Sr2Si3Al (P-6m2, hexagonal)
functional: GGA-PBEsol
basal-plane resistivity due to electron-phonon scattering at 300 K: 28.66 μΩ-cm
c-axis resistivity due to electron-phonon scattering at 300 K: 100.4 μΩ-cm
EPC constant λ: 0.724
average distance an electron travels between collisions at 300 K: 4.529 nm

HfNb2C2 (R-3m, rhombohedral)
functional: PET-MAD-S 1.6 (machine-learned potential)
Hill-averaged shear modulus GH: 61.28 GPa
VRH Young's modulus: 166.8 GPa
elastic stiffness coefficient c11: 379.0 GPa
elastic stiffness coefficient c12: 118.8 GPa
elastic stiffness coefficient c13: 116.1 GPa
elastic stiffness coefficient c33: 338.8 GPa